First-principles data

crystal	symmetry	system	method	ΔEf [eV]
trigonal ZrSn4S4Se6	P3m1	neutral Se vacancy (V_Se) (site 5 of 6), 45-atom supercell, referenced to the pure elements	r2SCAN+D3(BJ)	3.27